DFT results

YTi3N4 (space group Pm-3m, No. 221)
functional: PET-OMAD-S (machine-learned potential)
transverse acoustic velocity v_T in polycrystalline form: 5.407 km/s
θ_D from elastic constants: 812.4 K

GaAlBAs3 (space group P3m1, No. 156), +3% biaxial strain in the (11-20) plane
functional: DFT (LDA)
volume: 20.4 Å³ per atom